Computed values

the reaction CHC* → CH* + C* on Al-terminated γ-TiAl(110) by r2SCAN+rVV10//rev-vdW-DF2 (remark: not checked against measurements; the slab's lower magnetic state isn't used) -> ΔE_rxn (species adsorbed separately) -0.23 eV